Relaxed structures from a DFT study of CH3 adsorbed on Ir(111) precovered with 3.9 CO per nm²

They can include metastable forms and reference structures, such as a clean host or a free molecule. Learned potentials proposed many of the starting structures, and made any amorphous part.

A slab (C5H3Ir96O4), relaxed in rev-vdW-DF2 with the first 64 atoms held:
108
Lattice="10.9144 0 0 -5.4572 9.4522 0 0 0 27.5" pbc="T T F"
Ir 1.364 0.788 6
Ir 4.093 0.788 6
Ir 6.822 0.788 6
Ir 9.55 0.788 6
Ir 0 3.151 6
Ir 2.729 3.151 6
Ir 5.457 3.151 6
Ir 8.186 3.151 6
Ir -1.364 5.514 6
Ir 1.364 5.514 6
Ir 4.093 5.514 6
Ir 6.822 5.514 6
Ir -2.729 7.877 6
Ir 0 7.877 6
Ir 2.729 7.877 6
Ir 5.457 7.877 6
Ir 0 0 8.228
Ir 2.729 0 8.228
Ir 5.457 0 8.228
Ir 8.186 0 8.228
Ir -1.364 2.363 8.228
Ir 1.364 2.363 8.228
Ir 4.093 2.363 8.228
Ir 6.822 2.363 8.228
Ir -2.729 4.726 8.228
Ir 0 4.726 8.228
Ir 2.729 4.726 8.228
Ir 5.457 4.726 8.228
Ir -4.093 7.089 8.228
Ir -1.364 7.089 8.228
Ir 1.364 7.089 8.228
Ir 4.093 7.089 8.228
Ir 0 1.575 10.456
Ir 2.729 1.575 10.456
Ir 5.457 1.575 10.456
Ir 8.186 1.575 10.456
Ir -1.364 3.938 10.456
Ir 1.364 3.938 10.456
Ir 4.093 3.938 10.456
Ir 6.822 3.938 10.456
Ir -2.729 6.301 10.456
Ir 0 6.301 10.456
Ir 2.729 6.301 10.456
Ir 5.457 6.301 10.456
Ir -4.093 8.665 10.456
Ir -1.364 8.665 10.456
Ir 1.364 8.665 10.456
Ir 4.093 8.665 10.456
Ir 1.364 0.788 12.684
Ir 4.093 0.788 12.684
Ir 6.822 0.788 12.684
Ir 9.55 0.788 12.684
Ir 0 3.151 12.684
Ir 2.729 3.151 12.684
Ir 5.457 3.151 12.684
Ir 8.186 3.151 12.684
Ir -1.364 5.514 12.684
Ir 1.364 5.514 12.684
Ir 4.093 5.514 12.684
Ir 6.822 5.514 12.684
Ir -2.729 7.877 12.684
Ir 0 7.877 12.684
Ir 2.729 7.877 12.684
Ir 5.457 7.877 12.684
Ir 2.729 0.006 14.898
Ir 5.462 0.007 14.895
Ir 8.204 0.009 14.93
Ir 1.378 2.349 14.909
Ir 9.542 2.346 14.91
Ir 4.087 2.366 14.931
Ir 6.826 2.36 14.903
Ir -2.728 4.729 14.899
Ir 0.008 4.713 14.893
Ir 2.75 4.713 14.906
Ir 5.455 4.717 14.899
Ir -4.084 7.086 14.904
Ir -1.375 7.083 14.899
Ir 1.376 7.094 14.892
Ir 4.101 7.096 14.902
Ir 5.447 9.444 14.908
Ir 6.84 3.951 17.049
Ir 5.488 6.291 17.048
Ir 5.473 1.544 17.07
Ir 0.009 1.583 17.062
Ir -1.339 3.949 17.056
Ir 1.346 3.951 17.069
Ir 0.014 6.293 17.064
Ir 2.704 6.304 17.058
Ir -4.073 8.646 17.055
Ir -1.339 8.641 17.055
Ir 1.343 8.643 17.066
Ir -2.712 6.297 17.2
Ir 2.724 1.547 17.29
Ir 8.182 1.595 17.305
Ir 4.106 3.96 17.285
Ir 4.119 8.632 17.303
C 2.648 1.384 19.127
C 8.102 1.752 19.14
C 4.228 4.106 19.123
C 4.222 8.473 19.138
C -2.716 6.286 19.327
H -2.722 5.251 19.693
H -3.61 6.809 19.695
H -1.816 6.798 19.691
O 2.601 1.275 20.277
O 8.05 1.855 20.291
O 4.31 4.2 20.272
O 4.293 8.366 20.287

A slab (C5H3Ir96O4), relaxed in rev-vdW-DF2 with the first 64 atoms held:
108
Lattice="10.9144 0 0 -5.4572 9.4522 0 0 0 27.5" pbc="T T F"
Ir 1.364 0.788 6
Ir 4.093 0.788 6
Ir 6.822 0.788 6
Ir 9.55 0.788 6
Ir 0 3.151 6
Ir 2.729 3.151 6
Ir 5.457 3.151 6
Ir 8.186 3.151 6
Ir -1.364 5.514 6
Ir 1.364 5.514 6
Ir 4.093 5.514 6
Ir 6.822 5.514 6
Ir -2.729 7.877 6
Ir 0 7.877 6
Ir 2.729 7.877 6
Ir 5.457 7.877 6
Ir 0 0 8.228
Ir 2.729 0 8.228
Ir 5.457 0 8.228
Ir 8.186 0 8.228
Ir -1.364 2.363 8.228
Ir 1.364 2.363 8.228
Ir 4.093 2.363 8.228
Ir 6.822 2.363 8.228
Ir -2.729 4.726 8.228
Ir 0 4.726 8.228
Ir 2.729 4.726 8.228
Ir 5.457 4.726 8.228
Ir -4.093 7.089 8.228
Ir -1.364 7.089 8.228
Ir 1.364 7.089 8.228
Ir 4.093 7.089 8.228
Ir 0 1.575 10.456
Ir 2.729 1.575 10.456
Ir 5.457 1.575 10.456
Ir 8.186 1.575 10.456
Ir -1.364 3.938 10.456
Ir 1.364 3.938 10.456
Ir 4.093 3.938 10.456
Ir 6.822 3.938 10.456
Ir -2.729 6.301 10.456
Ir 0 6.301 10.456
Ir 2.729 6.301 10.456
Ir 5.457 6.301 10.456
Ir -4.093 8.665 10.456
Ir -1.364 8.665 10.456
Ir 1.364 8.665 10.456
Ir 4.093 8.665 10.456
Ir 1.364 0.788 12.684
Ir 4.093 0.788 12.684
Ir 6.822 0.788 12.684
Ir 9.55 0.788 12.684
Ir 0 3.151 12.684
Ir 2.729 3.151 12.684
Ir 5.457 3.151 12.684
Ir 8.186 3.151 12.684
Ir -1.364 5.514 12.684
Ir 1.364 5.514 12.684
Ir 4.093 5.514 12.684
Ir 6.822 5.514 12.684
Ir -2.729 7.877 12.684
Ir 0 7.877 12.684
Ir 2.729 7.877 12.684
Ir 5.457 7.877 12.684
Ir -1.352 2.365 14.904
Ir 1.363 2.358 14.888
Ir 4.093 2.377 14.905
Ir 6.832 2.367 14.883
Ir -2.713 4.725 14.905
Ir -0.006 4.726 14.933
Ir 2.739 4.723 14.905
Ir 5.452 4.729 14.912
Ir -4.088 7.098 14.915
Ir -1.356 7.072 14.902
Ir 1.366 7.071 14.905
Ir 4.104 7.101 14.908
Ir -2.735 9.444 14.902
Ir 2.748 9.447 14.898
Ir 5.461 9.437 14.928
Ir 0 9.451 14.891
Ir 1.357 8.673 17.049
Ir 0.03 1.581 17.063
Ir 2.737 1.575 17.064
Ir 5.481 1.555 17.061
Ir 8.167 1.579 17.06
Ir 1.387 3.917 17.065
Ir 6.833 3.923 17.06
Ir -2.717 6.286 17.064
Ir 2.734 6.291 17.055
Ir 5.476 6.284 17.066
Ir -1.328 8.67 17.053
Ir 0.02 6.326 17.19
Ir -1.354 3.919 17.303
Ir 4.106 3.925 17.311
Ir -4.047 8.655 17.303
Ir 4.073 8.659 17.296
C -1.434 3.77 19.137
C -3.866 8.648 19.138
C 3.901 8.655 19.134
C 4.105 3.937 19.154
C 0.159 6.48 19.31
H 0.67 7.41 19.596
H 0.726 5.624 19.702
H -0.853 6.485 19.736
O -1.484 3.666 20.288
O 4.102 3.945 20.31
O -3.745 8.641 20.288
O 3.787 8.651 20.285

A slab (C5H3Ir96O4), relaxed in rev-vdW-DF2 with the first 64 atoms held:
108
Lattice="10.9144 0 0 -5.4572 9.4522 0 0 0 27.5" pbc="T T F"
Ir 1.364 0.788 6
Ir 4.093 0.788 6
Ir 6.822 0.788 6
Ir 9.55 0.788 6
Ir 0 3.151 6
Ir 2.729 3.151 6
Ir 5.457 3.151 6
Ir 8.186 3.151 6
Ir -1.364 5.514 6
Ir 1.364 5.514 6
Ir 4.093 5.514 6
Ir 6.822 5.514 6
Ir -2.729 7.877 6
Ir 0 7.877 6
Ir 2.729 7.877 6
Ir 5.457 7.877 6
Ir 0 0 8.228
Ir 2.729 0 8.228
Ir 5.457 0 8.228
Ir 8.186 0 8.228
Ir -1.364 2.363 8.228
Ir 1.364 2.363 8.228
Ir 4.093 2.363 8.228
Ir 6.822 2.363 8.228
Ir -2.729 4.726 8.228
Ir 0 4.726 8.228
Ir 2.729 4.726 8.228
Ir 5.457 4.726 8.228
Ir -4.093 7.089 8.228
Ir -1.364 7.089 8.228
Ir 1.364 7.089 8.228
Ir 4.093 7.089 8.228
Ir 0 1.575 10.456
Ir 2.729 1.575 10.456
Ir 5.457 1.575 10.456
Ir 8.186 1.575 10.456
Ir -1.364 3.938 10.456
Ir 1.364 3.938 10.456
Ir 4.093 3.938 10.456
Ir 6.822 3.938 10.456
Ir -2.729 6.301 10.456
Ir 0 6.301 10.456
Ir 2.729 6.301 10.456
Ir 5.457 6.301 10.456
Ir -4.093 8.665 10.456
Ir -1.364 8.665 10.456
Ir 1.364 8.665 10.456
Ir 4.093 8.665 10.456
Ir 1.364 0.788 12.684
Ir 4.093 0.788 12.684
Ir 6.822 0.788 12.684
Ir 9.55 0.788 12.684
Ir 0 3.151 12.684
Ir 2.729 3.151 12.684
Ir 5.457 3.151 12.684
Ir 8.186 3.151 12.684
Ir -1.364 5.514 12.684
Ir 1.364 5.514 12.684
Ir 4.093 5.514 12.684
Ir 6.822 5.514 12.684
Ir -2.729 7.877 12.684
Ir 0 7.877 12.684
Ir 2.729 7.877 12.684
Ir 5.457 7.877 12.684
Ir 2.727 0.011 14.94
Ir 5.452 0.015 14.912
Ir 4.097 2.349 14.921
Ir -1.354 2.368 14.911
Ir 1.38 2.357 14.897
Ir 6.817 2.354 14.895
Ir -2.718 4.717 14.903
Ir 0.004 4.716 14.901
Ir 2.733 4.728 14.909
Ir 5.461 4.719 14.892
Ir -4.09 7.097 14.903
Ir -1.359 7.101 14.893
Ir 1.378 7.079 14.902
Ir 4.089 7.08 14.903
Ir -5.436 9.441 14.907
Ir 2.736 9.449 14.887
Ir -0.012 1.574 17.059
Ir 8.217 1.562 17.054
Ir 1.353 3.948 17.053
Ir 6.835 3.949 17.058
Ir 4.129 3.951 17.06
Ir -2.699 6.281 17.061
Ir -0.008 6.299 17.059
Ir 5.477 6.271 17.057
Ir -1.332 8.629 17.072
Ir 1.383 8.652 17.064
Ir 4.08 8.673 17.061
Ir -1.355 3.936 17.198
Ir 2.718 1.599 17.282
Ir 5.51 1.567 17.3
Ir 2.746 6.296 17.314
Ir -4.096 8.628 17.293
C 5.704 1.565 19.134
C 2.606 1.811 19.114
C -4.17 8.444 19.129
C 2.737 6.282 19.156
C -1.321 3.897 19.324
H -1.52 2.874 19.674
H -0.338 4.223 19.688
H -2.097 4.575 19.705
O 5.838 1.565 20.283
O 2.53 1.95 20.26
O 2.731 6.271 20.312
O -4.215 8.322 20.278

A slab (C5H3Ir96O4), relaxed in rev-vdW-DF2 with the first 64 atoms held:
108
Lattice="10.9144 0 0 -5.4572 9.4522 0 0 0 27.5" pbc="T T F"
Ir 1.364 0.788 6
Ir 4.093 0.788 6
Ir 6.822 0.788 6
Ir 9.55 0.788 6
Ir 0 3.151 6
Ir 2.729 3.151 6
Ir 5.457 3.151 6
Ir 8.186 3.151 6
Ir -1.364 5.514 6
Ir 1.364 5.514 6
Ir 4.093 5.514 6
Ir 6.822 5.514 6
Ir -2.729 7.877 6
Ir 0 7.877 6
Ir 2.729 7.877 6
Ir 5.457 7.877 6
Ir 0 0 8.228
Ir 2.729 0 8.228
Ir 5.457 0 8.228
Ir 8.186 0 8.228
Ir -1.364 2.363 8.228
Ir 1.364 2.363 8.228
Ir 4.093 2.363 8.228
Ir 6.822 2.363 8.228
Ir -2.729 4.726 8.228
Ir 0 4.726 8.228
Ir 2.729 4.726 8.228
Ir 5.457 4.726 8.228
Ir -4.093 7.089 8.228
Ir -1.364 7.089 8.228
Ir 1.364 7.089 8.228
Ir 4.093 7.089 8.228
Ir 0 1.575 10.456
Ir 2.729 1.575 10.456
Ir 5.457 1.575 10.456
Ir 8.186 1.575 10.456
Ir -1.364 3.938 10.456
Ir 1.364 3.938 10.456
Ir 4.093 3.938 10.456
Ir 6.822 3.938 10.456
Ir -2.729 6.301 10.456
Ir 0 6.301 10.456
Ir 2.729 6.301 10.456
Ir 5.457 6.301 10.456
Ir -4.093 8.665 10.456
Ir -1.364 8.665 10.456
Ir 1.364 8.665 10.456
Ir 4.093 8.665 10.456
Ir 1.364 0.788 12.684
Ir 4.093 0.788 12.684
Ir 6.822 0.788 12.684
Ir 9.55 0.788 12.684
Ir 0 3.151 12.684
Ir 2.729 3.151 12.684
Ir 5.457 3.151 12.684
Ir 8.186 3.151 12.684
Ir -1.364 5.514 12.684
Ir 1.364 5.514 12.684
Ir 4.093 5.514 12.684
Ir 6.822 5.514 12.684
Ir -2.729 7.877 12.684
Ir 0 7.877 12.684
Ir 2.729 7.877 12.684
Ir 5.457 7.877 12.684
Ir 2.733 0.001 14.885
Ir 10.909 0.003 14.913
Ir -1.352 2.35 14.906
Ir 1.36 2.36 14.906
Ir 4.092 2.371 14.901
Ir 6.832 2.362 14.886
Ir -2.726 4.733 14.906
Ir 0.02 4.729 14.889
Ir 2.744 4.725 14.927
Ir 5.442 4.721 14.906
Ir -1.358 7.079 14.902
Ir 1.375 7.097 14.926
Ir 4.083 7.079 14.915
Ir 6.823 7.077 14.912
Ir 0.009 9.441 14.896
Ir 2.726 9.433 14.909
Ir 5.476 1.569 17.048
Ir 2.745 1.546 17.058
Ir 8.188 1.592 17.061
Ir -1.352 3.942 17.062
Ir 1.345 3.936 17.066
Ir 6.854 3.931 17.058
Ir -0.012 6.28 17.061
Ir 5.489 6.306 17.065
Ir -4.065 8.651 17.062
Ir -1.382 8.664 17.057
Ir 4.121 8.66 17.066
Ir -2.711 6.296 17.202
Ir 0.016 1.57 17.314
Ir 4.131 3.897 17.297
Ir 2.746 6.295 17.288
Ir 1.359 8.696 17.3
C 4.256 3.659 19.125
C 2.73 6.283 19.132
C 1.209 8.905 19.128
C 0.023 1.559 19.157
C -2.695 6.288 19.327
H -2.678 5.25 19.689
H -3.599 6.792 19.695
H -1.804 6.819 19.689
O 0.028 1.551 20.313
O 4.343 3.497 20.266
O 2.717 6.272 20.288
O 1.105 9.048 20.271

A slab (C4Ir96O4), relaxed in rev-vdW-DF2 with the first 64 atoms held:
104
Lattice="10.9144 0 0 -5.4572 9.4522 0 0 0 27.5" pbc="T T F"
Ir 1.364 0.788 6
Ir 4.093 0.788 6
Ir 6.822 0.788 6
Ir 9.55 0.788 6
Ir 0 3.151 6
Ir 2.729 3.151 6
Ir 5.457 3.151 6
Ir 8.186 3.151 6
Ir -1.364 5.514 6
Ir 1.364 5.514 6
Ir 4.093 5.514 6
Ir 6.822 5.514 6
Ir -2.729 7.877 6
Ir 0 7.877 6
Ir 2.729 7.877 6
Ir 5.457 7.877 6
Ir 0 0 8.228
Ir 2.729 0 8.228
Ir 5.457 0 8.228
Ir 8.186 0 8.228
Ir -1.364 2.363 8.228
Ir 1.364 2.363 8.228
Ir 4.093 2.363 8.228
Ir 6.822 2.363 8.228
Ir -2.729 4.726 8.228
Ir 0 4.726 8.228
Ir 2.729 4.726 8.228
Ir 5.457 4.726 8.228
Ir -4.093 7.089 8.228
Ir -1.364 7.089 8.228
Ir 1.364 7.089 8.228
Ir 4.093 7.089 8.228
Ir 0 1.575 10.456
Ir 2.729 1.575 10.456
Ir 5.457 1.575 10.456
Ir 8.186 1.575 10.456
Ir -1.364 3.938 10.456
Ir 1.364 3.938 10.456
Ir 4.093 3.938 10.456
Ir 6.822 3.938 10.456
Ir -2.729 6.301 10.456
Ir 0 6.301 10.456
Ir 2.729 6.301 10.456
Ir 5.457 6.301 10.456
Ir -4.093 8.665 10.456
Ir -1.364 8.665 10.456
Ir 1.364 8.665 10.456
Ir 4.093 8.665 10.456
Ir 1.364 0.788 12.684
Ir 4.093 0.788 12.684
Ir 6.822 0.788 12.684
Ir 9.55 0.788 12.684
Ir 0 3.151 12.684
Ir 2.729 3.151 12.684
Ir 5.457 3.151 12.684
Ir 8.186 3.151 12.684
Ir -1.364 5.514 12.684
Ir 1.364 5.514 12.684
Ir 4.093 5.514 12.684
Ir 6.822 5.514 12.684
Ir -2.729 7.877 12.684
Ir 0 7.877 12.684
Ir 2.729 7.877 12.684
Ir 5.457 7.877 12.684
Ir 5.456 0.004 14.898
Ir 8.207 0 14.901
Ir -1.355 2.366 14.911
Ir 1.365 2.352 14.888
Ir 4.094 2.376 14.908
Ir 6.83 2.366 14.887
Ir -2.72 4.722 14.908
Ir -0.007 4.713 14.909
Ir 2.744 4.721 14.91
Ir 5.453 4.729 14.916
Ir -4.096 7.099 14.914
Ir -1.369 7.08 14.883
Ir 1.376 7.077 14.892
Ir 4.109 7.103 14.911
Ir -2.736 9.448 14.903
Ir 5.46 9.44 14.93
Ir 0.028 1.584 17.067
Ir 2.735 1.576 17.067
Ir 5.479 1.55 17.067
Ir 8.169 1.581 17.064
Ir 1.38 3.925 17.068
Ir 6.836 3.922 17.065
Ir -2.706 6.292 17.066
Ir 0.011 6.313 17.065
Ir 2.714 6.296 17.062
Ir 5.475 6.284 17.069
Ir -1.323 8.654 17.061
Ir 1.35 8.653 17.062
Ir -1.346 3.93 17.314
Ir 4.107 3.927 17.309
Ir -4.045 8.655 17.303
Ir 4.071 8.655 17.3
C -3.876 8.656 19.14
C 3.905 8.666 19.139
C -1.34 3.945 19.157
C 4.112 3.934 19.153
O 4.115 3.938 20.308
O -1.331 3.958 20.312
O -3.765 8.658 20.29
O 3.798 8.675 20.29
